Computed values

Calculations on C16H24Br2N4O2S2 [P-1] with r2SCAN+rVV10 yield an average Bader charge of C of 0.18 e, an average Bader charge of H of 0.24 e, an average Bader charge of O of -1.23 e, an average Bader charge of N of -1.33 e, an average Bader charge of S of 0.32 e and an average Bader charge of Br of -0.73 e.
With r2SCAN+rVV10, we obtain for TlTcHBr6 [P1] an average Bader charge of Tl of 0.73 e, an average Bader charge of Tc of 1.40 e, an average Bader charge of H of 0.28 e and an average Bader charge of Br of -0.40 e.
Calculations on K2Ag2US4 [C2/m] with r2SCAN yield an average Bader charge of K of 0.83 e, an average Bader charge of Ag of 0.31 e, an average Bader charge of U of 2.10 e and an average Bader charge of S of -1.09 e.
Calculations on La4CoBiSb [Cmcm] with r2SCAN+rVV10 yield an average Bader charge of La of 1.23 e, an average Bader charge of Co of -1.35 e, an average Bader charge of Bi of -1.73 e and an average Bader charge of Sb of -1.82 e.
With r2SCAN, we obtain for MgIr2B2 [Fddd] an average Bader charge of Mg of 1.67 e, an average Bader charge of Ir of -1.06 e and an average Bader charge of B of 0.23 e.
Calculations on Y3Si2O8Cl [Pnma] with r2SCAN yield an average Bader charge of Y of 2.30 e, an average Bader charge of Si of 3.31 e, an average Bader charge of O of -1.59 e and an average Bader charge of Cl of -0.78 e.
Calculations on Hf2FeAl3 [P63/mmc] with r2SCAN yield an average Bader charge of Hf of 1.07 e, an average Bader charge of Fe of -1.83 e and an average Bader charge of Al of -0.10 e.
With r2SCAN, we obtain for Rb4NaMg3F12 [Im-3m] an average Bader charge of Rb of 0.90 e, an average Bader charge of Na of 0.90 e, an average Bader charge of Mg of 1.79 e and an average Bader charge of F of -0.82 e.
With r2SCAN, we obtain for EuMnSbF [P4/nmm] an average Bader charge of Eu of 1.58 e, an average Bader charge of Mn of 0.62 e, an average Bader charge of Sb of -1.34 e and an average Bader charge of F of -0.86 e.
Calculations on AgSO4·H2O [P-1] with r2SCAN yield an average Bader charge of Ag of 1.15 e, an average Bader charge of H of 0.65 e, an average Bader charge of S of 4.06 e and an average Bader charge of O of -1.30 e.
With r2SCAN+U, we obtain for AgCrMo2O8 [P-3m1] an average Bader charge of Ag of 0.77 e, an average Bader charge of Cr of 2.00 e, an average Bader charge of Mo of 2.79 e and an average Bader charge of O of -1.04 e.
With r2SCAN, we obtain for MgGaO(BO3) [Pnma] an average Bader charge of Mg of 1.77 e, an average Bader charge of Ga of 2.00 e, an average Bader charge of B of 2.41 e and an average Bader charge of O of -1.55 e.
With r2SCAN+rVV10, we obtain for LaTiTe3 [C2/m] an average Bader charge of La of 1.64 e, an average Bader charge of Ti of 1.43 e and an average Bader charge of Te of -1.02 e.
Calculations on YbAl2Cl8 [I41/acd] with r2SCAN+rVV10 yield an average Bader charge of Yb of 1.62 e, an average Bader charge of Al of 2.46 e and an average Bader charge of Cl of -0.82 e.
Calculations on C10H10N4OS [P-1] with r2SCAN+rVV10 yield an average Bader charge of C of 0.28 e, an average Bader charge of H of 0.18 e, an average Bader charge of O of -1.22 e, an average Bader charge of N of -0.84 e and an average Bader charge of S of -0.01 e.
With r2SCAN, we obtain for Ca2ThPuN4 [P2/m] an average Bader charge of Ca of 1.46 e, an average Bader charge of Th of 2.31 e, an average Bader charge of Pu of 2.01 e and an average Bader charge of N of -1.81 e.
Calculations on YPt3Ga3 [R-3] with r2SCAN yield an average Bader charge of Y of 1.77 e, an average Bader charge of Pt of -1.13 e and an average Bader charge of Ga of 0.54 e.
With r2SCAN, we obtain for TiRhIr2 [P4/mmm] an average Bader charge of Ti of 1.62 e, an average Bader charge of Rh of -0.32 e and an average Bader charge of Ir of -0.65 e.
Calculations on Zr3NiRhAuZn3 [P-6] with r2SCAN yield an average Bader charge of Zr of 1.60 e, an average Bader charge of Ni of -1.30 e, an average Bader charge of Rh of -1.69 e, an average Bader charge of Au of -1.28 e and an average Bader charge of Zn of -0.17 e.
Calculations on Tl8Se3Br2 [C2/m] with r2SCAN+rVV10 yield an average Bader charge of Tl of 0.49 e, an average Bader charge of Se of -0.88 e and an average Bader charge of Br of -0.62 e.
Calculations on Gd6H2C3O [C2/m] with r2SCAN yield an average Bader charge of Gd of 1.57 e, an average Bader charge of H of -0.79 e, an average Bader charge of C of -2.12 e and an average Bader charge of O of -1.48 e.
Calculations on Cu5Al [P-62m] with r2SCAN yield an average Bader charge of Cu of -0.33 e and an average Bader charge of Al of 1.66 e.
Calculations on C14H28Eu2N4O24 [P-1] with r2SCAN+rVV10 yield an average Bader charge of N of -1.30 e, an average Bader charge of H of 0.56 e, an average Bader charge of Eu of 2.22 e, an average Bader charge of C of 1.09 e and an average Bader charge of O of -1.26 e.
Calculations on Sc3Ni [Immm] with r2SCAN yield an average Bader charge of Ni of -2.47 e.